We ran r2SCAN+rVV10 on a Pca2_1 ZrO₂ (100) slab in vacuum (6 cation layers) (clean 1×2 slab, polar direction c, 1 V_O and 2 substitutional Sc on Zr sites per 51 Å² cell, dopants in cation layer 1 (surface)) (remark: not checked against measurements; the doped film is only metastable) and found that its solution energy (taking up bixbyite Sc2O3 and giving off monoclinic ZrO2) is 0.068 eV per Sc and its change on doping in the vacuum-level step (face near the dopants minus far face) is -0.27 eV.